Simulation summary

compound	symmetry	system	functional	result
Sn7S2Se5	R-3m	-	DFT-PBEsol	E_f -0.5 eV atom⁻¹
Hg3GaN	Pm-3m	-	DFT-PBEsol	volume per atom 21 Å³/atom
CoNi2Cu	P-6m2	on the lattice of RuNi2Cu	DFT-PBE	c-axis Drude plasma frequency 5.636 eV; directionally averaged resistivity–mean free path product 6.638 10⁻¹⁶ Ω m²; in-plane ρλ product 6.189 10⁻¹⁶ Ω m²; ρλ along the c-axis 7.763 10⁻¹⁶ Ω m²
BaPbSn2O6	Amm2	+2% biaxial strain in the (001) plane	optB88-vdW	strain-induced change in total energy 9.264 meV/atom; half-trace of the in-plane stress tensor (compression negative) 4.787 GPa